Pd3Au3Zn2Ga2Al2 (P-3m1) / revTPSS / magnetic moment: 0.00 μB/atom
orthorhombic TaCoB3 (No. 63) / r2SCAN / volume: 8.6 Å³/atom
hexagonal Pt2CuB (No. 194), (10-12)-oriented surface / r2SCAN / surface energy: 1.36 J/m2
Na2PoO4 (Pbcn) / r2SCAN / bulk modulus: 63 GPa